electron-impact cracking of Ir(CO)2 gas to Ir(CO)⁺ + CO + 2e⁻ by r²SCAN-D4//ωB97X-D3(BJ) (remark: not checked against measurements) → 0 K thermochemical threshold energy 10.99 eV
gas-phase dissociative electron attachment e⁻ + As(iPr)Cl2 → As(iPr)Cl⁻ + Cl by CCSD(T)//ωB97X-D3(BJ) (remark: not checked against measurements) → 0 K thermochemical threshold energy 1.93 eV
electron-impact cracking of Mg(SiH3)Cl gas to MgCl⁺ + SiH3 + 2e⁻ by CCSD(T)//ωB97X-D3(BJ) (remark: not checked against measurements) → 0 K thermochemical threshold energy 10.25 eV
the gas-phase dissociative electron attachment e⁻ + Zn(OiPr) → Zn + OiPr⁻ by B2GP-PLYP-D3(BJ)//ωB97X-D3(BJ) (remark: not checked against measurements) → 0 K thermochemical threshold energy -0.44 eV
gas-phase ion-pair formation e⁻ + MoCl4(OiPr) → MoCl4⁻ + OiPr⁺ (rearranged) + e⁻ by PBE0-D3(BJ)//ωB97X-D3(BJ) (remark: not checked against measurements) → 0 K thermochemical threshold energy 5.28 eV
gas-phase reaction e + GeH3(NH2) → NH2⁺ + GeH3 + 2e by ωB97M-V//ωB97X-D3(BJ) (remark: not checked against measurements) → 0 K thermochemical threshold energy 14.63 eV
the gas-phase ion-pair formation e⁻ + GeMeEt → GeEt⁺ + CH3⁻ + e⁻ by r²SCAN-D4//ωB97X-D3(BJ) (remark: not checked against measurements) → 0 K thermochemical threshold energy 9.56 eV
gas-phase ion-pair formation e⁻ + Rh(C5Me5)(CO) → Rh(CO)⁻ + C5Me5⁺ + e⁻ by r²SCAN-D4//ωB97X-D3(BJ) (remark: not checked against measurements; a ground state's spin is unsure) → 0 K thermochemical threshold energy 8.19 eV
the gas-phase dissociative ionization e⁻ + Mo(NtBu)Br2 → MoBr2⁺ + NtBu + 2 e⁻ by r²SCAN-D4//ωB97X-D3(BJ) (remark: not checked against measurements) → 0 K thermochemical threshold energy 13.16 eV
the gas-phase dissociative electron attachment e⁻ + GeMe2(iPr) → GeMe2⁻ + iPr by r²SCAN-D4//ωB97X-D3(BJ) (remark: not checked against measurements) → 0 K thermochemical threshold energy 1.03 eV
the gas-phase dissociative electron attachment e⁻ + PtMe → Pt + CH3⁻ by ωB97M-V//ωB97X-D3(BJ) (remark: not checked against measurements; a ground state's spin is unsure) → 0 K thermochemical threshold energy 2.89 eV
gas-phase ion-pair formation e⁻ + HfCpMe → HfMe⁺ + Cp⁻ + e⁻ by r²SCAN-D4//ωB97X-D3(BJ) (remark: not checked against measurements) → 0 K thermochemical threshold energy 8.98 eV